Q: What does TASK give for an O vacancy near the interface of monoclinic ZrO2(001) on amorphous SiO2 (depth 3.5 Å into m-ZrO2 measured from interface 2, 3 Zr neighbours) (remark: one site in one model; shallow levels aren't counted; the defect moves or rebonds away from this site; a nearby site is lower; a lower state of another sort isn't counted)?
A: The stable charge state with the Fermi level at the VBM of monoclinic ZrO2 is 2 e and the equilibrium charge state q for E_F at the monoclinic ZrO2 CBM is 0.00 e.

Q: What does r2SCAN+rVV10 give for a surface Hf atom (bonded to 4 O, and to Cl of the adsorbate; 0.8 Å below the adsorbate-free surface's top heavy atom) beside intact adsorbed AlMe2Cl on bare monoclinic HfO2(001) (coverage 0.95 per nm²) (remark: the surface is metastable, as it has a lower form; a bond of the surface opens)?
A: The shortest Hf–O bond length is 1.90 Å, the largest bonded Hf–O distance is 2.15 Å and the d(Hf–Cl_ads) is 2.46 Å.

Task: estimate the HSE06 result for C replacing O paired with Mo replacing In (C_O–Mo_In) in bixbyite indium oxide (ground-state configuration in each charge state) (remark: its two charges lie on unlike sites or axes; not checked against measurements).
Answer: Fermi level above E_V at which the stable charge state changes between +3 and +1, for a hydrostatic volume change of -1.5% 1.818 eV, Fermi level above E_V at which the stable charge state changes between +3 and +1, for a hydrostatic volume change of +1.5% 1.933 eV, (+3/+1) transition level above the valence band maximum under -2% biaxial (001) in-plane strain, for the lowest-energy orientation 1.842 eV, (+3/+1) transition level above the valence band maximum under +2% biaxial (001) in-plane strain, for the lowest-energy orientation 1.965 eV, defect level E(+3/+1) − E_v in the most stable orientation, uniaxially stressed along [110] to -1% strain 1.862 eV and defect level E(+3/+1) − E_v in the most stable orientation, uniaxially stressed along [110] to +1% strain 1.894 eV

Q: What does HSE06 give for Mg on Zr's site next to N on O's site in monoclinic ZrO2 [P21/c] (charge 0, spin 1/2, on the O site with 3 Zr at a mean 2.09 Å, about C1 symmetry, nucleus: Zr with 7 O at 2.06 to 2.28 Å, 3.02 Å from the atom with the most spin) (remark: the isotropic part is numerically unsure by about 3 MHz; the isotropic part lacks core polarization)?
A: The isotropic hyperfine parameter a for zirconium-91 is -14.5 MHz.

Q: What does r2SCAN-D4/SMD//B3LYP-D4 with no outer waters give for the aqueous conversion of [In(C6H6O7)(H2O)4]⁺ (pentagonal bipyramidal, singlet, ligand bound by 1 alcohol OH and 2 carboxyl O, protonated at carboxyl O and coordinated alcohol O) to [In(C6H6O7)(H2O)4]⁺ (octahedral, singlet, ligand bound by 1 alcohol O and 1 carboxyl O, protonated at carboxyl O ×2) (ligand, in any protonation state: citrate) (remark: not checked against measurements)?
A: The ΔG°(25 °C) is -15.3 kJ/mol.

Task: estimate the r2SCAN+rVV10 result for zincblende Al0.75Sc0.25N with 2.08% of the cations replaced by Be and 2.08% of the anions by O (zero external stress, random alloy modelled by one Al35Sc12BeN47O SQS).
Answer: effective coordination number (ECN) of Al 4.0, d_mean(Al), bond length 1.904 Å, effective coordination number (ECN) of Sc 4.0, d_mean(Sc), bond length 2.064 Å, effective coordination number (ECN) of Be 3.0 and d_mean(Be), bond length 1.719 Å

Task: estimate the HSE06 on r2SCAN geometries result for an O atom (bonded to 3 Ga; 2.81 Å from the defect) at interstitial H (charge -1; as H on metal; nearest metals Ga at 1.6 Å, Ga at 2.0 Å, Ga at 2.7 Å, Ga at 2.9 Å and Ga at 2.9 Å) in amorphous form of Ga2O3 (remark: such values missed their lab check; a learned potential made the glass; usually not the lowest form at this charge).
Answer: oxygen-17 quadrupolar coupling C_Q 6.46 MHz

Q: What does r2SCAN+rVV10 give for the reaction Ta-O-H* + SiH3(NiPr2) → Ta-O-SiH3* + HNiPr2 (next cycle's ligand exchange; following O-H* + TaCl5 → O-TaCl4* + HCl and then O-TaCl4* + H2O → O-TaCl3(OH)* + HCl and then O-TaCl3(OH)* + H2O → O-TaCl2(OH)2* + HCl and then O-TaCl2(OH)2* + H2O → O-TaCl(OH)3* + HCl and then O-TaCl(OH)3* + H2O → O-Ta(OH)4* + HCl; the grafted Ta is bonded to one O and one OH of the surface) on OH-terminated α-cristobalite SiO2(101) with 4.9 OH nm⁻² as single silanols (1.63 nm² supercell) (remark: the saddle covers only a later part of the step)?
A: The saddle-point distance R(H···N) of the bond formed in the reaction is 1.03 Å, the saddle-point distance R(Si···O) of the bond formed in the reaction is 2.40 Å, the TS bond length of the scissile O-H bond is 1.86 Å and the TS bond length of the scissile Si-N bond is 1.86 Å.

Q: What does r2SCAN on HSE06 geometries give for Fe replacing B (Fe_B) in cubic boron nitride [#216] (charge 0, spin 5/2, about Td symmetry, nucleus: Fe with 4 N at 1.81 Å, part of the defect and with the most spin)?
A: The Voronoi spin population of the atom is 3.792 electrons.

Q: What does harmonic transition-state theory on optB88-vdW//rev-vdW-DF2 give for the reaction Ir(CH2CHCH2)3* + O* → Ir(CH2CHCH2)2(CH2CCH2)* + OH* on Ir(111) precovered with 7.4 O per nm² (surface cell area 1.61 nm²) (remark: the same calculation in rev-vdW-DF2 missed its lab check on clean surfaces' barriers; the barrier may be too low, as DFT didn't follow the whole path; may be too fast, as any rise to the separated fragments isn't counted)?
A: The log10 of the forward reaction rate per site in s⁻¹ at unit coverages and 200 °C is 7.0, the log10 of the forward reaction rate per site in s⁻¹ at unit coverages and 300 °C is 7.9 and the log10 of the forward reaction rate per site in s⁻¹ at unit coverages and 400 °C is 8.6.

Task: estimate the optB88-vdW//rev-vdW-DF2 result for the reaction Hf(N(CH3)2)* → Hf(CH3NCH2)* + H* on Si-terminated HfSi(210) (axes b < c < a) (remark: this method puts whole depositions too far uphill).
Answer: reaction energy relative to isolated adsorbed species, without coadsorbate interactions 0.23 eV

Q: What does r2SCAN+rVV10 give for the band of the C-Si stretch of SiH3 bonded to C (mixed with the symmetric Si-C stretch of C bonded to four Si; one mode per cell) at the reacting site after the step Si2H6(g) → SiH3* + SiH3* (at the two atoms of one dimer (bare Si and bare C)) on otherwise H-covered Si(001)-2×1 (2.4 nm² cell) (remark: the product may have lower forms)?
A: The average length of the stretching bonds is 1.880 Å, the Cartesian IFC between the bonded atoms in the bond direction is 12.8 eV/Å² and the band composition (share of the assigned motion) is 75 %.

Task: estimate the PBEsol result for the ledge along [011] on the (100)-oriented surface of cubic nickel [#225] (vicinal (11 -1 1), 13.5 Å terraces, step height 1 ML, no reconstruction, Ni site with CN = 7 for r_cut = 2.94 Å).
Answer: outward displacement from the bulk position normal to the vicinal surface -0.11 Å, mean signed deviation of bond lengths from their bulk values -1.9 %, centre of gravity of the occupied d states referenced to the Fermi energy -1.67 eV and local magnetic moment 0.74 μB

Q: What does HSE06-D3(BJ)//r2SCAN+rVV10 with a CCSD(T) cluster correction give for the etch step (*N)2(*NH)SiH + HF(g) + H2O(g) → (*N)2SiHF···*NH2 + H2O(g) (HF adding across the Si-N back bond (to *NH), with H2O as the proton's relay) on β-Si3N4 (0001) slab, Si-H coverage 6.0 nm⁻² and NH coverage 6.0 nm⁻² (1.50 nm² surface cell) (remark: r2SCAN+rVV10 missed its lab check on barriers; a lower path may exist)?
A: The forward barrier from the adsorbed state is 1.37 eV, the barrier height relative to the separated reactants is 0.51 eV and the E_a,rev (from adsorbed products) is 0.69 eV.

Q: What does HSE06 on r2SCAN geometries give for an In atom (bonded to 5 O; 3.13 Å from the defect) at interstitial H (charge -1; as H on metal; nearest metals Ga at 1.6 Å, Ga at 1.9 Å, Zn at 3.1 Å, In at 3.1 Å and Ga at 3.4 Å) in a-InGaZnO (In:Ga:Zn = 2:1:2) (remark: such values missed their lab check, which had only other elements; a learned potential made the glass; usually not the lowest form at this charge; includes a lasting rearrangement of the glass)?
A: The indium-115 quadrupolar coupling C_Q is 175 MHz.

Task: estimate the PBEsol ΔSCF on r2SCAN+rVV10 geometries result for a surface W atom (bonded to 10 W, and to F of the adsorbate; level with the adsorbate-free surface's top heavy atom; one of 8 alike) beside the adsorbed product of the step WF4* → WF3* + F* (earlier: WF6 dissociates at its bond to F, then the fragment gives F to the face) on W(110) (clean surface) (coverage 0.88 × 10¹⁴ cm⁻²) (remark: its lab check passed, but had no case like this; the product may have lower forms).
Answer: W 4f7/2 core-level binding energy relative to E_F (calibrated against one experimental peak) 31.43 eV and W 4f7/2 BE shift from the substrate signal 0.04 eV

Q: What does rev-vdW-DF2//r2SCAN+rVV10 give for the reaction N-H* + WF6 → N-WF5* + HF (first ligand exchange) on TiN(111), with a full layer of NH in the places of the next N (0.93 nm² surface cell) (remark: r2SCAN+rVV10 missed its lab check on barriers; a higher saddle may lie on the way; a lower path may exist)?
A: The E_a (relative to the adsorbed state) is 1.62 eV and the transition state energy with respect to the isolated reactants is 0.64 eV.

Q: What does LDA give for Mg/Ge co-doped rocksalt AlN with 4.17% Mg and 4.17% Ge on the cation sites (zero external stress, random alloy modelled by one Al44Mg2Ge2N48 SQS) (remark: the same calculation in r2SCAN+rVV10 missed its lab check)?
A: The ΔE relative to wurtzite is 217.9 meV per formula unit.

Task: estimate the r²SCAN result for Li on Ge's site in α-quartz GeO2 [P3121].
Answer: r_min(Li–O), charge state q = +3 2.01 Å, Δr(Li) from the lattice site, q = +3 2.44 Å, r_min(Li–O), charge state q = +2 1.94 Å, Δr(Li) from the lattice site, q = +2 2.22 Å, r_min(Li–O), charge state q = +1 1.89 Å and Δr(Li) from the lattice site, q = +1 1.99 Å

Task: estimate the r2SCAN-D4/SMD//B3LYP-D4 result for aqueous-phase Si–Cl cleavage through H3PO4 attack on a Si(SiH3)3–Cl cluster representing silicon after halogen etching (with 3 extra explicit water molecules and 1 M etchant, via an associative route) (remark: this method missed its lab check; no saddle was found, so a constrained structure stands in for it).
Answer: G(TS2) − G(separated reactants) for the Si–Cl bond-breaking step at 25 °C 48.6 kJ/mol

Task: estimate the rev-vdW-DF2 result for the TS for F penetration into the Ni/Si-terminated NiSi(111) surface (axes b < a < c, the most weakly bound atom of an adsorbed layer of 10.4 F atoms/nm² (8 per cell), with the others left on the surface, between its most stable site up to 2.15 Å deep and that 2.15 to 4.3 Å deep) (remark: the saddle leads to a state with a displaced host atom).
Answer: F height above the topmost atoms of the clean surface -2.20 Å, r(F···F) to the closest other F in the layer 4.11 Å and q_Bader(F) -0.90 e

Q: What does PBEsol give for a kink in a step parallel to the [1-11] direction on the (110) facet of cubic ruthenium aluminide [#221] (no reconstruction, vicinal (6 5 -2) cell with kinks every 8.6 Å along the step and 8.0 Å terraces, kink holding 0.5 more Al atoms than bulk plus terraces, Ru with coordination number 9 at a 3.09 Å cutoff)?
A: The outward displacement from the bulk position normal to the vicinal surface is -0.07 Å, the mean signed deviation of bond lengths from their bulk values is -1.0 % and the centre of gravity of the occupied d states referenced to the Fermi energy is -1.82 eV.

Task: estimate the HSE06 result for Pd replacing Ti (Pd_Ti) in tetragonal strontium titanate (charge -1, spin 1/2, about C1 symmetry, nucleus: Sr with 12 O at 2.56 to 2.90 Å, 3.39 Å from the atom with the most spin) (remark: some of the distortion may be the host's own; the isotropic part lacks core polarization).
Answer: a_iso(⁸⁷Sr) 0.51 MHz and dipolar hyperfine coupling constant T of ⁸⁷Sr (A∥ = a_iso + 2T) -0.04 MHz

Task: estimate the r²SCAN result for an O atom (bonded to 3 Ga and 1 Zn; 2.63 Å from the defect) at an O vacancy holding one H (charge +1; as H on metal; the missing O was bonded to 3 Ga; nearest metals Ga at 1.7 Å, Ga at 2.1 Å, Ga at 3.0 Å, Ga at 3.0 Å and Zn at 3.1 Å) in amorphous Ga-Zn oxide (Ga:Zn = 2:1) (remark: such values missed their lab check; a learned potential made the glass).
Answer: oxygen-17 quadrupolar coupling C_Q -2.70 MHz and electric field gradient asymmetry parameter 0.87